Computed values

PBEsol predicts that the (110) surface of Ca4AuZn (P4/mmm) (10.3 Å film) has a surface energy per unit area of 0.64 J m⁻².